We ran r2SCAN on a (0 1 0) slab of bilayer calcium ruthenate (No. 13) (terminated by 2 O over O) and found that its surface energy is 1.1 J/m². When a (1 0 -1) slab of CaY2Se2S2 (No. 10) (terminated by a half-occupied layer of YS2 over Se) is calculated with r2SCAN+rVV10, the surface energy is 0.7 J/m². When a (0 0 1) slab of yttrium selenide Y6Se5 (No. 12) (terminated by a half-occupied layer of Se over 3 Y) is calculated with r2SCAN+rVV10, the surface energy is 1.2 J/m². We ran r2SCAN+rVV10 on a (1 1 0) slab of C4H7InO5 (No. 63) (terminated by H over 2 H, C, CH, HO2 and C) and found that its surface energy is 0.1 J/m².